First-principles data

- MgHgO2 (space group P3m1), (11-20) surface, 6.7 Å film: DFT (PBEsol) average distance from each atom to its closest neighbor 1.987 Å, separation of the film's two opposite outermost atomic planes 5.680 Å, minimum distance between any two atoms 1.908 Å
- CoCu (space group P6̄m2), (112̄0) surface plane, thickness t = 7.4 Å: DFT (PBEsol) average distance from each atom to its closest neighbor 2.357 Å, separation of the film's two opposite outermost atomic planes 6.125 Å, minimum distance between any two atoms 2.289 Å
- baddeleyite titanium(IV) oxide, (001) surface plane, thickness t = 4.9 Å: DFT (PBEsol) average distance from each atom to its closest neighbor 1.815 Å, separation of the film's two opposite outermost atomic planes 4.187 Å, minimum distance between any two atoms 1.789 Å
- S₈Sn₃Zr (space group P2/m), isolated sheet, 2-layer-thick film: r²SCAN+D3(BJ) average distance from each atom to its closest neighbor 2.563 Å, separation of the outermost nuclei along the surface normal 8.935 Å, average interlayer spacing 5.960 Å
- HSi₄, isolated sheet, Cl-terminated in place of the outermost H: DFT (PBEsol) average distance from each atom to its closest neighbor 2.236 Å, separation of the outermost nuclei along the surface normal 14.39 Å, substituent–host NN distance in the slab 2.069 Å
- cubic disilver oxide, (111) surface plane, thickness t = 11.1 Å: r2SCAN meta-GGA average distance from each atom to its closest neighbor 2.060 Å, separation of the film's two opposite outermost atomic planes 9.560 Å, minimum distance between any two atoms 2.028 Å
- MgO₂Zn (space group Pmmn), (010) surface plane, thickness t = 6.4 Å: DFT (PBEsol) average distance from each atom to its closest neighbor 2.102 Å, separation of the film's two opposite outermost atomic planes 4.316 Å, minimum distance between any two atoms 2.078 Å
- VWGe2Si2 (space group P4/mmm), (110) surface, 4.6 Å film: r2SCAN meta-GGA average distance from each atom to its closest neighbor 2.520 Å, separation of the film's two opposite outermost atomic planes 2.928 Å, minimum distance between any two atoms 2.484 Å
- AgF₂Li (space group Pmn2₁), (110) surface plane, thickness t = 8.5 Å: DFT (PBE) average distance from each atom to its closest neighbor 1.928 Å, separation of the film's two opposite outermost atomic planes 7.235 Å, minimum distance between any two atoms 1.824 Å
- orthorhombic indium(II) sulfide, (001) surface plane, thickness t = 3.9 Å: DFT (PBEsol) average distance from each atom to its closest neighbor 2.520 Å, separation of the film's two opposite outermost atomic planes 2.932 Å, minimum distance between any two atoms 2.520 Å
- hafnium monophosphide (space group Fm3̄m), (001) surface plane, thickness t = 7.9 Å: DFT (PBE) average distance from each atom to its closest neighbor 2.532 Å, separation of the film's two opposite outermost atomic planes 5.581 Å, minimum distance between any two atoms 2.429 Å
- indium monoantimonide, film with its surfaces parallel to the (110) planes, thickness ≈ 9 Å, N substituted for the outermost Sb: DFT (PBE) average distance from each atom to its closest neighbor 2.405 Å, separation of the outermost nuclei along the surface normal 5.441 Å, substituent–host NN distance in the slab 2.142 Å
- SnHfO4 (space group I41md), (110) surface, 4.8 Å film: r2SCAN meta-GGA average distance from each atom to its closest neighbor 1.971 Å, separation of the film's two opposite outermost atomic planes 4.424 Å, minimum distance between any two atoms 1.947 Å
- AuCu3Sn4 (space group P-3m1), (10-10) surface, 7.4 Å film: DFT (PBE) average distance from each atom to its closest neighbor 2.618 Å, separation of the film's two opposite outermost atomic planes 5.849 Å, minimum distance between any two atoms 2.522 Å
- TaNbP2 (space group Cm), (010) surface, 6.7 Å film: DFT (PBE) average distance from each atom to its closest neighbor 2.464 Å, separation of the film's two opposite outermost atomic planes 5.298 Å, minimum distance between any two atoms 2.399 Å
- Heusler VMn2Al (space group Fm-3m), (110) surface, 6.1 Å film: DFT (PBEsol) (remark: doubtful) average distance from each atom to its closest neighbor 2.452 Å, separation of the film's two opposite outermost atomic planes 4.431 Å, minimum distance between any two atoms 2.420 Å
- Ta3N5, (001) film, about 10 Å thick, with Sb for the outermost Ta: DFT (PBEsol) average distance from each atom to its closest neighbor 1.973 Å, separation of the outermost nuclei along the surface normal 8.461 Å, substituent–host NN distance in the slab 1.908 Å
- AgIn, film with its surfaces parallel to the (100) planes, t_film ≈ 12 Å, surface ∥ parent {101}_tet, Sn replacing the outermost In: DFT (PBE) average distance from each atom to its closest neighbor 2.936 Å, separation of the outermost nuclei along the surface normal 9.969 Å, substituent–host NN distance in the slab 3.068 Å
- CaTe, (110) film, about 9 Å thick, with Mg for the outermost Ca: DFT (PBEsol) average distance from each atom to its closest neighbor 2.906 Å, separation of the outermost nuclei along the surface normal 6.828 Å, substituent–host NN distance in the slab 2.801 Å
- PtSiSr (space group P2₁3), (001) surface plane, thickness t = 9.8 Å: DFT (PBE) average distance from each atom to its closest neighbor 2.590 Å, separation of the film's two opposite outermost atomic planes 8.413 Å, minimum distance between any two atoms 2.297 Å
- GeSe₂Sn, isolated sheet: DFT (PBEsol) average distance from each atom to its closest neighbor 2.588 Å, separation of the outermost nuclei along the surface normal 2.747 Å, lattice parameter along the a axis 5.881 Å, cell parameter along the b axis 5.902 Å, avg. distance from Ge to its 5 NNs 2.863 Å, avg. distance from Sn to its 5 NNs 2.904 Å
- MoN₂V (space group P6̄m2), (112̄0) surface plane, thickness t = 4.2 Å: DFT (PBE) average distance from each atom to its closest neighbor 2.005 Å, separation of the film's two opposite outermost atomic planes 2.640 Å, minimum distance between any two atoms 1.955 Å
- γ-nickel, (110) surface plane, thickness t = 6.1 Å: DFT (PBEsol) average distance from each atom to its closest neighbor 2.366 Å, separation of the film's two opposite outermost atomic planes 4.708 Å, minimum distance between any two atoms 2.354 Å
- α-manganese monotelluride (space group P6₃/mmc), (101̄0) surface plane, thickness t = 11.0 Å: DFT (PBE) (remark: not the ground state) average distance from each atom to its closest neighbor 2.808 Å, separation of the film's two opposite outermost atomic planes 9.844 Å, minimum distance between any two atoms 2.749 Å
- BiSb₅Te₉ (space group Cm), isolated sheet, 1L nanosheet: r²SCAN+D3(BJ) average distance from each atom to its closest neighbor 3.023 Å, separation of the outermost nuclei along the surface normal 7.457 Å, lattice parameter along the a axis 4.276 Å, cell parameter along the b axis 22.27 Å
- Hg₂S₅Zn₃ (space group R3m), (112̄0) surface plane, thickness t = 7.8 Å: DFT (PBEsol) average distance from each atom to its closest neighbor 2.331 Å, separation of the film's two opposite outermost atomic planes 6.751 Å, minimum distance between any two atoms 2.239 Å
- titanium (space group Fm3̄m), (110) surface plane, thickness t = 11.5 Å: DFT (PBEsol) average distance from each atom to its closest neighbor 2.783 Å, separation of the film's two opposite outermost atomic planes 9.781 Å, minimum distance between any two atoms 2.735 Å
- rock-salt lead monotelluride (space group Fm3̄m), (001) surface plane, thickness t = 16.1 Å: DFT (PBEsol) average distance from each atom to its closest neighbor 3.109 Å, separation of the film's two opposite outermost atomic planes 12.86 Å, minimum distance between any two atoms 3.044 Å
- IrS₄Ta (space group Pmn2₁), isolated sheet, 1L nanosheet: PBE+D3(BJ) average distance from each atom to its closest neighbor 2.394 Å, separation of the outermost nuclei along the surface normal 3.337 Å, lattice parameter along the a axis 3.460 Å, cell parameter along the b axis 11.23 Å
- HfMoFe2Sb2 (space group R3m), (11-20) surface, 8.4 Å film: DFT (PBEsol) (remark: doubtful) average distance from each atom to its closest neighbor 2.428 Å, separation of the film's two opposite outermost atomic planes 6.703 Å, minimum distance between any two atoms 2.274 Å
- CGe₂Si₃ (space group P3m1), (112̄0) surface plane, thickness t = 5.4 Å: DFT-LDA average distance from each atom to its closest neighbor 2.138 Å, separation of the film's two opposite outermost atomic planes 4.704 Å, minimum distance between any two atoms 1.811 Å
- MgAl (space group R-3m), (10-10) surface, 5.3 Å film: DFT (PBEsol) average distance from each atom to its closest neighbor 2.792 Å, separation of the film's two opposite outermost atomic planes 3.957 Å, minimum distance between any two atoms 2.761 Å